compound & space group & method & result \\
\hline
LuSi$_2$ & Cmcm, No. 63 & r2SCAN & ω$_p$,mid/ω$_p$,max (principal values) 0.96; solar absorptance of a flat surface 42 %; daylight transmittance at a film thickness of 10 nm 30.7 %; plasmonic quality factor −ε$_1$/ε$_2$ at 555 nm 0.00; R at 555 nm 48 %; reflectivity difference ΔR between polarisations at λ = 555 nm 7 points \\
KLaTe2 & R-3m & r2SCAN & calculated E$_g$^dir 2.51 eV \\